DFT results

Ti2AlN (P63/mmc, No. 194), Sb interstitial (Sb_i) by RPBE on r2SCAN geometries (remark: not checked against measurements; it pushes an atom of Al off its site) => dissolution energy of Sb, referenced to bulk Sb 2.28 eV
ZrN (Fm-3m), Rh on N's site by RPBE on r2SCAN geometries (remark: not checked against measurements) => Rh impurity formation energy, referenced to bulk Rh and N2 5.06 eV
amorphous Sc2O3, one Kr atom, at one cell's lowest site, centred 1.01 Å from the nearest atom of the undisturbed glass, closest contact Kr to Sc 2.71 Å, at rest by r2SCAN+rVV10 (remark: a learned potential made the glass; bonds of the glass change) => Bader atomic charge Q(Kr) -0.01 e, displacement of the most displaced atom of the amorphous host 2.19 angstrom, ΔE_strain of the amorphous host 2.22 eV, strain energy still stored in the matrix after removal of the gas species 1.19 eV
pristine Mo(110) slab, band of the C-C stretch of CH bonded to two C and Mo (mixed with the bend of CH bonded to two C and two Mo; C-C stretch of CH bonded to two C and two Mo; the 2nd highest in wavenumber of 3 such; one mode per cell) at the reacting site after the step C5H5* → C5H4* + H* (earlier: Cp is adsorbed alone), 1.1 nm² cell by rev-vdW-DF2 (remark: not checked against measurements; the product may have lower forms) => IR intensity per cell from the dynamic dipole normal to the surface 0.0 km/mol
HCO on Ru(0001) with 1.9 chd nm⁻² preadsorbed, 1.59 nm² cell, chd: 1,3-cyclohexadiene by RPBE//rev-vdW-DF2 (remark: the same calculation in rev-vdW-DF2 missed its lab check on clean surfaces; an adsorbed state may be short-lived; the clean surface's cell may differ in width) => adsorption energy penalty vs. the clean surface (positive = weaker binding) 0.02 eV
an extra O atom in amorphous W2N, in one cell, at the highest saddle of the easiest endless path, with nearby atoms W 1.94, W 1.97, W 1.99 Å away, without zero-point energy by RPBE on rescaled r2SCAN geometries (remark: not checked against measurements; the glass itself settled at a site, which makes this unsure; a cell of the glass isn't fully settled; the settled glass's own saddles weren't calculated, which makes the barrier unsure; a most stable site has a host atom moved to another place, and a lower one may have been missed; for H in metallic glasses such barriers are mostly above the measured ones; a learned potential made the glass) => energy barrier to diffusion E_diff 2.92 eV
AlH3(N(CH3)3) adsorbed on Al-terminated RuAl(100) precovered with 1.9 chd per nm², 1.61 nm² cell, chd: 1,3-cyclohexadiene by rev-vdW-DF2 (remark: this method missed its lab check on clean surfaces; the clean surface's cell may differ in width) => adsorption energy penalty vs. the clean surface (positive = weaker binding) -0.18 eV
Au (Fm-3m, No. 225), free-standing (111) slab, 1.19 nm thick,, 5 atomic layers, with 6.8 N atoms/nm² adsorbed in an ordered layer on the top face, 300 K, current along [1-21] by PBEsol on rescaled r2SCAN geometries (remark: not checked against measurements) => ballistic conductance divided by width (G_b/W) 8.78 G₀/nm, ballistic Landauer conductance per cross-sectional area G/A 0.578 ×10¹⁵ S/m², bulk-normalized ballistic conductance per area 0.654, CRTA conductivity divided by the bulk value at identical τ 0.401, G_bal/G_bal,clean along the same crystal direction 0.666
dehydrated a-SiO2 (strained, exposed Si sites, 1.4 free OH nm⁻²), C atom (bonded to H, 2 C and Zr; one of 5 alike) of intact adsorbed ZrCp(NMe2)3, coverage 0.69 per nm² by r2SCAN ΔSCF on r2SCAN+rVV10 geometries (remark: its lab check passed, but had no case like this; one small patch, and a learned potential made the glass; the surface is metastable, as it has a lower form; partly dissociated, with a bond stretched by over 18%; at best metastable, as a reacted form is lower) => C 1s binding energy (referenced to the vacuum level of the adsorbate-free surface, calibrated to one measured line) 291.17 eV
SiC (F-43m, No. 216), in compression along [100], other stresses relaxed by DFT (r2SCAN) => elastic strain energy per atom under a compressive strain of 0.8% 0.7 meV atom⁻¹, elastic strain energy per atom under a compressive strain of 2% 4.5 meV atom⁻¹, elastic strain energy per atom under a compressive strain of 4% 17.5 meV atom⁻¹, elastic strain energy per atom under a compressive strain of 6% 38.7 meV atom⁻¹, elastic strain energy per atom under a compressive strain of 8% 67.4 meV atom⁻¹, elastic strain energy per atom under a compressive strain of 10% 103.2 meV atom⁻¹
GaN(10-10) with NH2 singly capping each uppermost Ga and H singly capping each uppermost N, 6.1 NH2 per nm² of which are substituted by F, 0.99 nm² cell by r2SCAN+rVV10 (remark: from a provisional projection) => ICOHP(F-Ga), mean for added F bonded to 1 Ga -7.03 eV, ⟨ICOBI⟩(F–Ga), added F, CN_Ga = 1 0.65
amorphous Ga-Zn oxide (Ga:Zn = 1:1), Ga atom (neighbours O at 1.82, 1.87 and 1.92 Å; H at 1.54 Å; nearest metal Zn at 2.96 Å; 1.54 Å from the defect) at an O vacancy holding one H (charge -1; as H on metal; the missing O was bonded to 2 Ga and 1 Zn; nearest metals Zn at 1.7 Å, Ga at 1.7 Å, Ga at 2.1 Å, Zn at 3.4 Å and Ga at 3.5 Å) by LAK ΔSCF on r2SCAN geometries (remark: not checked against measurements; a learned potential made the glass; metals trap two of the electrons; without the cell's charged background, about 0.2 eV higher per unit of positive charge) => ΔBE(Ga 2p) relative to the Ga mean in the defect-free film -0.38 eV
reaction Sc(acac)3* → Sc(acac)2* + acac* on Al/Sc-terminated Al3Sc(111) precovered with 6.9 H per nm², 2.03 nm² cell, acac: acetylacetonate by harmonic transition-state theory on optB88-vdW//rev-vdW-DF2 (remark: the same calculation in rev-vdW-DF2 missed its lab check on clean surfaces' barriers; the search may have missed a lower arrangement of the layer; DFT didn't follow the whole path; may be too fast, as any rise to the separated fragments isn't counted) => base-10 logarithm of the forward reaction rate constant in s⁻¹ at 200 °C 1.2, base-10 logarithm of the forward reaction rate constant in s⁻¹ at 300 °C 3.4, base-10 logarithm of the forward reaction rate constant in s⁻¹ at 400 °C 5.0, log₁₀ of the reaction probability per gas-surface collision at 300 °C, without blocking by the layer 0.0
reaction Ni(CH2CHCH2)2* → Ni(CH2CHCH2)* + CH2CHCH2* on Ni-terminated δ-Ni2Si(100) (axes b < a < c) precovered with 6.7 CH3 per nm², 1.05 nm² cell by r2SCAN+rVV10//rev-vdW-DF2 (remark: the same calculation in rev-vdW-DF2 missed its lab check on clean surfaces' barriers; the layer rearranges into a higher form than its reference, and a lower one may exist; DFT didn't follow the whole path) => activation barrier relative to the adsorbed reactant 1.44 eV, energy of the activated complex relative to the reactant in the gas phase 0.89 eV
MgO (Fm-3m, No. 225), B–F defect pair (BMg–FO), charge +1, spin 1/2, about Cs symmetry, nucleus: O with 5 Mg at 1.97 to 2.06 Å, 2.77 Å from the atom with the most spin, mean of 2 alike by DD-PBE0 on HSE06 geometries => isotropic part of the ¹⁷O hyperfine tensor -41.2 MHz, anisotropic ¹⁷O hyperfine coupling constant b (A∥ = a + 2b) -5.03 MHz, nuclear quadrupole coupling constant of ¹⁷O 1.49 MHz, spin-up minus spin-down electron count in the atom's Voronoi cell 0.043 electrons
β-Si3N4 (P63/m, No. 176), Si–Ti defect pair (SiN–TiSi), charge +3, spin 1, on the N site with 3 Si at a mean 1.74 Å, about Cs symmetry, nucleus: Si with 4 N at 1.70 to 1.79 Å, 3.13 Å from the atom with the most spin, mean of 2 alike by PBEsol on HSE06 geometries => spin-up minus spin-down electron count in the atom's Voronoi cell 0.005 electrons
gas-phase reaction Mo(N(CH3)2)4 + cyclo[NHSiH2NHSiH2] → Mo(cyclo[NSiH2NHSiH2])(N(CH3)2)3 + HN(CH3)2, second reactant: a molecular model of a silazane ring of two Si; surface modeled: silicon nitride by ωB97M-V//ωB97X-D3(BJ) => Eckart-barrier tunneling enhancement factor at the highest saddle point at 100 °C 2.6, Eckart-barrier tunneling enhancement factor at the highest saddle point at 200 °C 1.8, Eckart-barrier tunneling enhancement factor at the highest saddle point at 300 °C 1.5, Eckart-barrier tunneling enhancement factor at the highest saddle point at 400 °C 1.3
gas-phase formation of SiH2IOC(CH3)(O) and HI from SiH2I2 and CH3C(O)OH by protonolysis by PW6B95-D3(BJ)//ωB97X-D3(BJ) => ΔH_rxn at 298 K -6.1 kJ mol⁻¹
rutile GeO2 (P42/mnm) with a 2.08% Nb fraction on the Ge sublattice (7.5×10²⁰ cm⁻³), periodic array of neutral dopants, at the undoped r2SCAN lattice, no spin-orbit coupling by TASK on r2SCAN geometries (remark: not checked against measurements) => calculated majority-spin in-gap impurity band centroid above the valence band edge 2.74 eV, calculated lower edge of the majority-spin in-gap impurity band relative to the VBM 2.73 eV, calculated highest energy of the dopant-induced gap band in the majority spin channel with respect to the VBM 2.74 eV, filling fraction of the dopant-induced majority-spin band in the gap 100 %, in-gap IB weight on Nb (majority spin, ↑) 80 %, weight on the first coordination shell of Nb of the majority-spin impurity band (IB) within the bandgap 4 %
WSi2 (I4/mmm), W-Si divacancy by DFT-PBEsol (remark: the same calculation in r2SCAN missed its lab check on diffusion in compounds; a lower path may exist) => E_m in the basal plane 3.99 eV, in-plane (basal) migration barrier E_m (reference: lowest metastable intermediate on the path) 3.81 eV, migration energy along the c axis 5.46 eV
beta-Ga2O3 (C2/m, No. 12), Al–Li defect pair (AlGa–LiGa), charge +1, spin 3/2, on the Ga site with 4 O at a mean 1.84 Å and the Ga site with 6 O at a mean 2.00 Å, about C1 symmetry, nucleus: O with 1 Al at 1.94 Å, 1 Li at 1.94 Å and 1 Ga at 2.05 Å, with the most spin by DD-PBE0 on HSE06 geometries (remark: the ground state is unsure) => isotropic part of the ¹⁷O hyperfine tensor -17.0 MHz, anisotropic ¹⁷O hyperfine coupling constant b (A∥ = a + 2b) -44.6 MHz, nuclear quadrupole coupling constant of ¹⁷O -15.1 MHz, spin-up minus spin-down electron count in the atom's Voronoi cell 0.919 electrons
H2O* → OH* + H* on Cp-precovered Ir(211) (1.6 Cp/nm²), 1.82 nm² cell by harmonic transition-state theory on r2SCAN+rVV10//rev-vdW-DF2 (remark: the same calculation in rev-vdW-DF2 missed its lab check on clean surfaces' barriers; any barrier to entering the layer is left out) => log₁₀ of the reaction probability per gas-surface collision at 300 °C, without blocking by the layer -0.3
gas-phase dissociative ionization e⁻ + NiCl2(tmeda) → NiCl(tmeda)⁺ + Cl + 2 e⁻, tmeda: tetramethylethylenediamine by ωB97M-V//ωB97X-D3(BJ) (remark: not checked against measurements) => 0 K thermochemical threshold energy 9.75 eV
Ti(0001) bearing 0.8 terrace Br per nm², etch step *Ti + *Br → TiBr(g) (the Ti is an adatom, and takes Br from the terrace), 1.19 nm² cell by rev-vdW-DF2//r2SCAN+rVV10 (remark: not checked against measurements; its electronic state is in doubt; r2SCAN+rVV10's magnetism here may be an artefact; the open-shell product is less sure; the saddle may be that of another motion) => overall activation energy with desorption included, taken as the largest climb from any state to a later one 4.95 eV
In-Ga-Zn oxide (amorphous, 2:1:2 metal atomic ratio), In atom (bonded to 4 O; 2.78 Å from the defect) at interstitial H (charge -1; as H on metal; nearest metals Zn at 1.6 Å, Ga at 1.8 Å, In at 2.8 Å, In at 3.1 Å and In at 3.3 Å) by DFT (r2SCAN) (remark: such values missed their lab check, which had only other elements; a learned potential made the glass; usually not the lowest form at this charge) => ¹¹⁵In quadrupolar coupling constant C_Q 186 MHz, electric field gradient asymmetry parameter 0.53
O-deficient site (V_O) with 2 F added, close to the a-HfO2/a-SiO2 interface, 5.5 Å into the amorphous HfO2 from interface 1 by hybrid DFT (HSE06) (remark: one site in one model; a lower structure may be missing; not checked against measurements) => E_bind(2 F) referenced to free atoms, positive for binding, at E_F = E_V of a-HfO2 4.06 eV, E_b relative to 2 free F atoms (positive if bound), E_F at midgap of a-HfO2 9.61 eV
ZnEt2 adsorbed on bare tetragonal SrTiO3(001), TiO2-ended, coverage 0.83 per nm², reacted: split into ZnC2H5 (on O) and C2H5 (on Ti), 1 Zn-C bond opened by r2SCAN+rVV10 (remark: not checked against measurements; the real surface's reconstruction is left out; other products may be lower) => energy change on reactive adsorption of the gas-phase molecule (negative if exothermic) -1.78 eV
reaction Rh(cyclo[CH2CHCHCHCHCH])(EtCp)* → Rh(EtCp)* + cyclo[CH2CHCHCHCHCH]* on Rh(100) by r2SCAN+rVV10//rev-vdW-DF2 (remark: this method puts whole depositions too far uphill; an adsorbate's ring lies on the surface, and has nearly left its metal) => reaction energy relative to isolated adsorbed species, without coadsorbate interactions 0.30 eV
TaN (P-6m2, No. 187), decohesion at a (10-10) layer of vanadium atoms substituting for tantalum, WC-type structure, 2.95 V per nm² or 1 per 4 primitive cells of the plane, neutral cell, cut between atomic planes 1.70 Å apart, with N outermost on one side and Ta on the other by DFT (r2SCAN) (remark: not checked against measurements; r2SCAN probably overstates the clean faces' magnetism; the clean faces are a reconstruction, which may need heat to form) => change in relaxed work of separation per V atom (bulk-to-surface segregation energy, negative if embrittling) 0.26 eV, relative shift of the relaxed separation work from the pure-crystal value 2.9 %, ideal work of separation to form two relaxed surfaces 4.29 J m-2
amorphous form of InGaZnO4, O atom (bonded to 2 In and 1 Ga; 3.58 Å from the defect) at an O vacancy with one H 4.1 Å away (charge -1; as H on metal; the missing O was bonded to 2 Ga and 1 Zn; the metals nearest to the vacant site are In at 2.0 Å, In at 2.1 Å, In at 2.4 Å, Ga at 2.8 Å and Ga at 3.5 Å) by HSE06 on r2SCAN geometries (remark: such values missed their lab check; a learned potential made the glass; it may ionize in a larger cell; metals trap two of the electrons, and in HSE06 such forms are almost never as stable as charge +1) => ¹⁷O quadrupole coupling constant (C_Q) 4.50 MHz
AlH(CH3)2(ads) → Al(CH3)2(ads) + H(ads) on θ-CuAl2(001) (Al termination, I precoverage 6.8 nm⁻²), 1.46 nm² cell by harmonic transition-state theory on RPBE//rev-vdW-DF2 (remark: the surface itself rearranges; the layer rearranges into a higher form than its reference, and a lower one may exist; any barrier to entering the layer is left out) => log₁₀ of the reaction probability per gas-surface collision at 300 °C, without blocking by the layer -10.9
zinc-blende ZnSe, Se-site B (BSe), charge -1, 2 unpaired electrons, no free-carrier scattering, 1e20 defects/cm³, 300 K, relaxation-time approximation by HSE06 (partly with r2SCAN force constants) + T-matrix and Boltzmann transport (remark: the same calculation in r2SCAN missed its lab check on dopants that give free carriers; the defect's scattering is probably a little low; leaves out scattering by the defect's spin or reorientation; from a small supercell, whose images affect the defect strongly) => phonon frequency f_50 at 50% of the accumulated κ_ph 1.2 THz, phonon mean free path (MFP) at which cumulative κ reaches 50% of the total 130 nm